First-principles data

| Compound | Symmetry | System | Functional | Theoretical band gap [eV] | experiment |
|---|---|---|---|---|---|
| monoclinic arsenic(III) sulfide (As2S3) | P21/m, no. 11 | lattice parameters set to Sb2S3 values | r2SCANh | 1.0 | unstrained As2S3 (amorphous): optical gap 2.27 eV |
| Ta4Ga3Al | Pmm2 | +1% uniaxial strain along [001] | HISS+SOC | 0.0 | - |
| Ba4SrMgN2Bi2 | Cmmm | - | PBEsol | 0.0 | - |
| CsCrSO6 | P312 | spins parallel | PBEsol+U | 0.6 | - |